## monoclinic thallium manganese oxide TlMn₃O₈ (space group C2/m)
r2SCAN+U results
atomic volume: 13.9 Å³ per atom

## Rb2Mo2O7 (space group Ama2)
DFT (r2SCAN) results
energy spacing of the two uppermost valence bands: 0.00 eV

## monoclinic cesium rubidium lead fluoride CsRb₂Pb₂F₇ (space group C2/m)
DFT (r2SCAN) results
Rb quadrupolar coupling magnitude: 17.0 MHz
highest Rb NQR frequency: 8.87 MHz
V_zz at the Pb nucleus: -8.28 ×10²¹ V/m²
asymmetry parameter η of the Pb EFG tensor: 0.70

## cubic Sr₁₂Cu₆In intermetallic (space group Im3̄)
DFT (r2SCAN) results
Im ε_inter at ħω = 0.5 eV: 79
Im ε_inter at ħω = 0.75 eV: 45
Im ε_inter at ħω = 1 eV: 25
Im ε_inter at ħω = 1.25 eV: 17
Im ε_inter at ħω = 1.5 eV: 13
Im ε_inter at ħω = 2 eV: 12

## Lu2CuO4 (space group I4/mmm)
hybrid DFT (HSE06) results
computed energy band gap: 2.66 eV

## orthorhombic iron boride Fe₅B₆ (space group Cmmm)
DFT (r2SCAN) results
DOS at E_F: 0.47 per eV per atom

## rhombohedral barium lutetium molybdenum oxide Ba₆Lu₂Mo₃O₁₈ (space group R3̄m)
DFT (r2SCAN) results
atomic volume: 14.5 Å³ per atom

## hexagonal AsC₂Hf₄P (space group P6̄m2)
DFT (r2SCAN) results
Im ε_inter at ħω = 3 eV: 16
Im ε_inter at ħω = 5 eV: 9.1